Calculated properties

ordered ZnTe$_{0.5}$S$_{0.5}$ (P-4m2, tetragonal) by HSE06 => computed band gap 1.96 eV; vs measured: ZnTe0.5S0.5 (alloy): band gap 2.36 eV
CaSeO4 (I41/a) by PBE => computed smallest direct gap 3.305 eV
Zr$_{3}$C (R-3c, rhombohedral) by PBEsol => density 6.444 g/cm³, mean distance to the nearest neighbour 2.284 Å, lattice constant a 5.672 Å, lattice constant c 15.85 Å, mean distance from the C site to its 6 nearest neighbours 2.284 Å
BiSbTe3 (P21/m), -1% biaxial strain in the (001) plane by LDA => energy relative to the unstrained cell 1.352 meV/atom, mean in-plane stress, positive in tension -0.685 GPa